formula  symmetry  system  method  result  measured
PtSTe  R3m  -  PBE+D3(BJ)  density 9.572 g/cm³; mean distance to the nearest neighbour 2.579 Å; lattice constant a 3.688 Å; lattice constant c 15.68 Å; mean distance from the Pt site to its 6 nearest neighbours 2.600 Å  -
copper dioxide  Fd$\bar{3}$m  -1% (001) biaxial strain  DFT (PBE)  density 4.446 g/cm³; mean distance to the nearest neighbour 1.920 Å; shortest distance from Cu to its first shell of neighbours 1.920 Å; longest distance from Cu to its first shell of neighbours 2.008 Å; strain normal to the (001) plane 2.730 %  -
MnPtAs  F$\bar{4}$3m  -  DFT (PBEsol)  density 10.38 g/cm³; mean distance to the nearest neighbour 2.565 Å; lattice constant a 5.924 Å; mean distance from the As site to its 4 nearest neighbours 2.565 Å  -
AgWP$_2$Se$_6$  C2  -  rev-vdW-DF2  density 5.707 g/cm³; mean distance to the nearest neighbour 2.325 Å; lattice constant a 7.354 Å; lattice constant b 10.57 Å; lattice constant c 6.837 Å; β of the conventional cell 115.0 °  -
B2 MnAu  Pm$\bar{3}$m  -  DFT (PBE)  density 12.79 g/cm³; mean distance to the nearest neighbour 2.770 Å; lattice constant a 3.198 Å; mean distance from the Au site to its 8 nearest neighbours 2.770 Å  a = 3.255 Å (β, CsCl type)
nickelous bromide  P$\bar{3}$m1  -  rev-vdW-DF2  density 5.215 g/cm³; mean distance to the nearest neighbour 2.534 Å; lattice constant a 3.650 Å; lattice constant c 6.029 Å; mean distance from the Ni site to its 6 nearest neighbours 2.534 Å  NiBr2 (R-3m): density 5.098 g/cm³ (300 K)
In$_2$AlGaP$_4$  Pm  -  DFT (PBE)  density 3.982 g/cm³; mean distance to the nearest neighbour 2.426 Å; lattice constant a 6.621 Å; lattice constant b 4.038 Å; lattice constant c 7.022 Å; β of the conventional cell 90.10 °  -
cubic perovskite caesium calcium chloride  Pm$\bar{3}$m  +3% (110) biaxial strain  DFT (PBE)  density 2.739 g/cm³; mean distance to the nearest neighbour 2.966 Å; shortest distance from Ca to its first shell of neighbours 2.745 Å; longest distance from Ca to its first shell of neighbours 2.814 Å; strain normal to the (110) plane -2.175 %  unstrained CsCaCl3 (Pm-3m): density 2.9 g/cm³
lutetium oxide chloride  P4/nmm  -  DFT (PBE)  density 6.550 g/cm³; mean distance to the nearest neighbour 2.447 Å; lattice constant a 3.701 Å; lattice constant c 8.381 Å; mean distance from the Lu site to its 4 nearest neighbours 2.162 Å  -
Ag$_2$BiSn  P$\bar{6}$m2  -  DFT (PBE)  density 9.312 g/cm³; mean distance to the nearest neighbour 3.044 Å; lattice constant a 3.445 Å; lattice constant c 9.428 Å; mean distance from the Bi site to its 12 nearest neighbours 3.305 Å  -
ScBN$_2$  P$\bar{6}$m2  -  rVV10  density 3.061 g/cm³; mean distance to the nearest neighbour 1.866 Å; lattice constant a 3.232 Å; lattice constant c 5.023 Å; mean distance from the Sc site to its 3 nearest neighbours 1.866 Å  -
sodium iron trifluoride  Cmcm  ferromagnetic (010) sheets with alternating magnetization  DFT (PBE)  density 3.673 g/cm³; mean distance to the nearest neighbour 2.140 Å  -